First-principles data

formula & symmetry & case & theory & remark & result \\
\hline
the gas-phase oxidative addition Pt(CH3)2 + HBr → PtH(CH3)2Br & - & - & CCSD(T)//ωB97X-D3(BJ) & the same calculation in ωB97M-V missed its lab check on transition metals' reaction enthalpies; the path may end in a higher isomer of the product & H(products) − H(reactants) at 298 K -121.7 kJ/mol \\
gaseous MnBr(CO)4 & - & name: bromotetracarbonylmanganese & G0W0@ωB97X-D3(BJ)//ωB97X-D3(BJ) & not checked against measurements & binding energy of occupied level 13 counted down from the HOMO, degenerate levels counted once 19.5 eV; binding energy of occupied level 14 counted down from the HOMO, degenerate levels counted once 20.1 eV; binding energy of occupied level 15 counted down from the HOMO, degenerate levels counted once 23.0 eV; binding energy of occupied level 16 counted down from the HOMO, degenerate levels counted once 35.6 eV \\
TiSi2 & Cmcm & interstitial N, most stable site, N next to 3 Si and 2 Ti & DFT (r2SCAN) & - & energy quantum of the softest of the three localised nitrogen vibrations with the host held fixed 56 meV; N vibrational energy ħω (middle of three modes, frozen host lattice) 79 meV; vibrational quantum hν of N in a rigid host (stiffest of three modes) 86 meV \\
gaseous W(NtBu)(NMe2)2 & - & name: (tert-butylimido)bis(dimethylamido)tungsten & G0W0@ωB97X-D3(BJ)//ωB97X-D3(BJ) & not checked against measurements & binding energy of occupied level 19 counted down from the HOMO, degenerate levels counted once 20.1 eV; binding energy of occupied level 20 counted down from the HOMO, degenerate levels counted once 22.1 eV; binding energy of occupied level 21 counted down from the HOMO, degenerate levels counted once 22.8 eV; binding energy of occupied level 22 counted down from the HOMO, degenerate levels counted once 22.9 eV; binding energy of occupied level 23 counted down from the HOMO, degenerate levels counted once 26.4 eV; binding energy of occupied level 24 counted down from the HOMO, degenerate levels counted once 27.4 eV \\
non-crystalline Ga-Zn oxide of metal composition Ga:Zn = 1:1 & - & O atom (neighbours Ga at 1.88 Å (which has 3 O), Ga at 1.92 Å (5 O), Zn at 1.99 Å (4 O); 1.79 Å from the defect) at an O vacancy with one H 4.0 Å away (charge -1; as H on metal; the missing O was bonded to 2 Ga and 2 Zn; the metals nearest to the vacant site are Ga at 1.3 Å, Zn at 1.8 Å, Zn at 2.1 Å, Zn at 3.2 Å and Zn at 3.4 Å) & LAK ΔSCF on r²SCAN geometries & not checked against measurements; a learned potential made the glass; metals trap two of the electrons; without the cell's charged background, about 0.2 eV higher per unit of positive charge & O 1s binding energy relative to the average for oxygen in the defect-free film -1.23 eV \\
OH-terminated α-cristobalite SiO$_2$(101) with 4.9 single Si-OH groups per nm² & - & band of the bend of OH bonded to Si (the higher in wavenumber of 2 such; one mode per cell) at the reacting site after the step O-HfBr3* + NH3 → O-HfBr2(NH2)* + HBr (earlier: HfBr4 binds at O-H and loses Br as HBr), 1.6 nm² surface cell & rev-vdW-DF2 & such values missed their lab check in r2SCAN+rVV10; the product may have lower forms & harmonic wavenumber 1129 cm-1 \\
reaction Ir(EtCp)(chd)* + O* → Ir(chd)* + cyclo[C(CH2CH3)(O)CHCHCHCH]* on Ir(111) precovered with 5.0 O per nm² & - & 1.61 nm² cell, chd: 1,3-cyclohexadiene & RPBE//rev-vdW-DF2 & an adsorbed state may be short-lived; the path may rise further; only an estimate, as no saddle converged & activation energy relative to the separately adsorbed reactants 1.63 eV \\
alpha-Al$_2$O$_3$ & - & F–Hf defect pair (FO–HfAl), charge -1, spin 1/2, about C1 symmetry, nucleus: Al with 1 F at 1.76 Å and 5 O at 1.93 to 2.01 Å, 3.01 Å from the atom with the most spin & r²SCAN on HSE06 geometries & the isotropic part lacks core polarization & ²⁷Al isotropic hyperfine coupling constant 72.0 MHz; b(²⁷Al) = (A$_∥$ − A$_{iso}$)/2 6.29 MHz \\